Computed values

At the GGA-PBEsol level, diffusion of the pair of substitutional P and a vacancy on Si sites along the (103)[010] symmetric tilt grain boundary in C11b MoSi2 (remark: not checked against measurements) shows an energy of the defect at the boundary minus that of the same defect in bulk MoSi2 of -1.39 eV.